First-principles data

LaFe2Ge2 [I4/mmm], [100] axis strained uniaxially by +0.8% / MACE-MPA-0 (machine-learned potential) (remark: without LO-TO splitting) / highest optical phonon frequency at Γ 254 cm-1
LuCuIn3 [I4mm] / r2SCAN / average volume per atom 22.2 A^3/atom